compound; space group; system; functional; result
CaY2Al9; R-3m, No. 166; Y_Al (q = 0) center (site 2 of 3), periodic cell with 48 atoms; PBEsol; density of states within about 0.4 eV of the Fermi level 0.467 states/eV per atom
TiNb2Ge2; P4/mbm, No. 127; (100) surface plane, 10.1-Å-thick slab; PET-MAD-S 1.6 (machine-learned potential); surface energy 2.43 J/m²
In2HfSiO7; Cm; -; HSE06; energy of formation -2.46 eV per atom
PtPdAgGa; P4mm, No. 99; v_Ga (q = 0) center, periodic cell with 32 atoms; r2SCAN; density of states within about 0.4 eV of the Fermi level 0.261 states/eV per atom